DFT results

When the gas-phase oxidative addition Ru(CH3)Cp(CO) + Cl2 → Ru(CH3)CpCl2(CO) is calculated with ωB97X-D3(BJ), the ΔS of reaction at 1 bar and 298 K is -172.8 J/(mol K) and the ZPE contribution to the enthalpy of reaction is 14.6 kJ/mol. When the gas-phase reaction HfCp2Cl2 + Si(OSiH3)3 → HfCp2Cl + SiCl(OSiH3)3 (second reactant: a molecular model of an E′ centre, which is a threefold Si with an unpaired electron; surface modeled: silica) is calculated with ωB97X-D3(BJ), the ΔS of reaction at 1 bar and 298 K is 0.7 J/(mol K) and the ZPE contribution to the enthalpy of reaction is 0.5 kJ/mol. We ran ωB97X-D3(BJ) on the gas-phase reaction Co(acac)2 + CH3 → Co(CH3C(O)CHC(CH2)O)(acac) + CH4 (acac: acetylacetonate) and found that its ΔS of reaction at 1 bar and 298 K is -5.4 J/(mol K) and its ZPE contribution to the enthalpy of reaction is 5.0 kJ/mol. We ran ωB97X-D3(BJ) on the gas-phase oxidative addition Ir(CH2CHCH2)(CO)3 + NH3 → IrH(CH2CHCH2)(NH2)(CO)3 and found that its ΔS of reaction at 1 bar and 298 K is -132.4 J/(mol K) and its ZPE contribution to the enthalpy of reaction is 2.3 kJ/mol. We ran ωB97X-D3(BJ) on the gas-phase abstraction SiF4 + SiCl3 → SiF3 + SiCl3F and found that its ΔS of reaction at 1 bar and 298 K is 10.9 J/(mol K) and its ZPE contribution to the enthalpy of reaction is -1.4 kJ/mol. We ran ωB97X-D3(BJ) on the gas-phase conversion of Ru(OH)F4 to Ru(OH)2F3 via protonolysis by H2O with release of HF and found that its ΔS of reaction at 1 bar and 298 K is -30.2 J/(mol K) and its ZPE contribution to the enthalpy of reaction is 5.4 kJ/mol. When the gas-phase abstraction Zn(CH3)2 + O → Zn(CH2)(CH3) + OH is calculated with ωB97X-D3(BJ), the ΔS of reaction at 1 bar and 298 K is 30.2 J/(mol K) and the ZPE contribution to the enthalpy of reaction is -12.4 kJ/mol. When the gas-phase reaction of the precursor Ir(hfac)(CO) with the co-reactant SiH2Cl2, giving Ir(SiH2Cl)(hfac)Cl(CO) by oxidative addition (hfac: hexafluoroacetylacetonate) is calculated with ωB97X-D3(BJ), the ΔS of reaction at 1 bar and 298 K is -176.3 J/(mol K) and the ZPE contribution to the enthalpy of reaction is 3.5 kJ/mol. We ran ωB97X-D3(BJ) on Sn(CH3)4 + SiHCl → Sn(SiHClCH3)(CH3)3 (insertion, gas phase) and found that its ΔS of reaction at 1 bar and 298 K is -147.5 J/(mol K) and its ZPE contribution to the enthalpy of reaction is 12.2 kJ/mol. When the gas-phase oxidative addition MoHCp(CO)2 + H2O → MoH2Cp(OH)(CO)2 is calculated with ωB97X-D3(BJ), the ΔS of reaction at 1 bar and 298 K is -151.9 J/(mol K) and the ZPE contribution to the enthalpy of reaction is 2.8 kJ/mol. When the gas-phase oxygen transfer IrCp + N2O → IrOCp + N2 is calculated with ωB97X-D3(BJ), the ΔS of reaction at 1 bar and 298 K is -39.9 J/(mol K) and the ZPE contribution to the enthalpy of reaction is 0.5 kJ/mol. We ran ωB97X-D3(BJ) on gas-phase ligand exchange between VOCl3 and SiH3N(CH3)2 to form VO(N(CH3)2)Cl2 and SiH3Cl and found that its ΔS of reaction at 1 bar and 298 K is -9.4 J/(mol K) and its ZPE contribution to the enthalpy of reaction is 0.2 kJ/mol.